We ran r2SCAN ΔSCF on r2SCAN+rVV10 geometries on a surface O atom (bonded to 2 H and Zn; donating an H bond to O; 0.6 Å above the adsorbate-free surface's top heavy atom) beside reacted TaCl5 (split into Cl4Ta (on O and Zn) and Cl (on Zn)) on hydroxylated wz-ZnO(0001) (5.6 μ-OH nm⁻²) (adsorption density 0.92 nm⁻²) (remark: its lab check passed, but had no case like this; the slab has an unscreened polarization field; other products may be lower) and found that its final-state (screening) part of the O 1s shift (relative to the substrate's own line) is 1.98 eV.